formula, space group, system, functional, remark, result
columbium, "Im-3m, no. 229", slip by 1/2[1-11] on the (110) plane, RPBE on r²SCAN geometries, not checked against measurements, γus (normal relaxation only) 633 mJ/m²
Hf, P63/mmc, slip by 1/3[-12-10] on (10-10), LDA on r²SCAN geometries, not checked against measurements, γus (normal relaxation only) 324 mJ/m²
indium monophosphide, "P63mc, no. 186", "slip by 1/3[2-1-10] on the (0001) plane, cut between bilayers, i.e. shuffle set", r2SCAN meta-GGA, not checked against measurements, "γ_usf, relaxed parallel as well as perpendicular to the slip plane 938 mJ/m²; normalized displacement at the GSFE curve maximum, with sideways relaxation also allowed 0.5"
carbon, "Fd-3m, no. 227", slip by 1/2[1-10] on the (110) plane, r2SCAN meta-GGA, not checked against measurements, γus (normal relaxation only) 12239 mJ/m²; position of the unstable stacking fault as a fraction of the slip vector (normal relaxation only) 0.5; τ_max (relaxed only along the normal) 172.75 GPa
germanium, "Fd-3m, no. 227", "slip by 1/2[1-10] on the (111) plane, shuffle set, 2% biaxial tensile strain in the slip plane", LDA on r²SCAN geometries, not checked against measurements, γus (normal relaxation only) 1298 mJ/m²
zirconium(IV) carbide, "Fm-3m, no. 225", slip by 1/2[1-10] on the (110) plane, r2SCAN meta-GGA, not checked against measurements, γus (normal relaxation only) 2116 mJ/m²; position of the unstable stacking fault as a fraction of the slip vector (normal relaxation only) 0.5; τ_max (relaxed only along the normal) 21.09 GPa
tungsten silicide, "I4/mmm, no. 139", "slip by 1/2[1-11] on the (110) plane, glide-plane interlayer distance 2.34 Å, stretched 3% perpendicular to the slip plane, enthalpy at that constant normal stress", r2SCAN meta-GGA, not checked against measurements, γus (normal relaxation only) 2031 mJ/m²; position of the unstable stacking fault as a fraction of the slip vector (normal relaxation only) 0.25; τ_max (relaxed only along the normal) 27.18 GPa
boron nitride, "P63mc, no. 186", "slip by 1/3[-12-10] on the (10-10) plane, glide between the more closely spaced pair of atomic layers, 0.73 Å apart", PBEsol on r²SCAN geometries, not checked against measurements, γus (normal relaxation only) 4701 mJ/m²
zinc monoxide, "P63mc, no. 186", "slip by 1/3[-12-10] on the (10-10) plane, glide between the more closely spaced pair of atomic layers, 0.93 Å apart", HSE06 on r²SCAN geometries, not checked against measurements, "γ_usf, relaxed parallel as well as perpendicular to the slip plane 1489 mJ/m²"
SiC, F-43m, "slip by 1/2[1-10] on (111), in the shuffle set, with 2×10²⁰ free electrons per cm³", r2SCAN meta-GGA, not checked against measurements, "γ_usf, relaxed parallel as well as perpendicular to the slip plane 3800 mJ/m²; normalized displacement at the GSFE curve maximum, with sideways relaxation also allowed 0.5"
gallium monoarsenide, "F-43m, no. 216", "slip by 1/2[1-10] on the (111) plane, shuffle set, free-electron concentration of 2×10²⁰ cm⁻³", PBEsol on r²SCAN geometries, not checked against measurements, γus (normal relaxation only) 1096 mJ/m²
aluminium nitride, "F-43m, no. 216", "slip by 1/2[1-10] on the (111) plane, glide-set plane", HSE06 on r²SCAN geometries, not checked against measurements, "γ_usf, relaxed parallel as well as perpendicular to the slip plane 2281 mJ/m²"